Calculations on triclinic HfBaSe3 (space group P-1, no. 2) with HSE yield a lattice constant a of 6.537 Å, a lattice constant b of 7.239 Å, a lattice constant c of 7.245 Å, a density of 6.269 g/cm³ and a mean distance to the nearest neighbour of 2.792 Å. Calculations on tetragonal AuVTi2 (space group P4/mmm, no. 123) with r²SCAN yield a lattice constant a of 3.159 Å, a lattice constant c of 6.335 Å, a density of 9.026 g/cm³ and a mean distance to the nearest neighbour of 2.704 Å. With HSE, we obtain for monoclinic GaIn2Cd3P3Se3 (space group Cm, no. 8) (biaxially strained by -0.8% in the (010) plane) a lattice constant a of 7.150 Å, a lattice constant b of 12.57 Å, a lattice constant c of 7.308 Å, a density of 5.170 g/cm³, a mean distance to the nearest neighbour of 2.499 Å and a shortest distance from P to its first shell of neighbours of 2.387 Å. With r²SCAN, we obtain for rhombohedral Zr3N2 (space group R-3c, no. 167) a lattice constant a of 5.647 Å, a lattice constant c of 15.71 Å, a density of 6.928 g/cm³ and a mean distance to the nearest neighbour of 2.267 Å.